Q: What does r2SCAN give for migration of the ruthenium interstitial in SiC (4H, neutral charge state) (remark: this method missed its lab check)?
A: The hopping barrier within the (0 0 1) plane is 1.57 eV.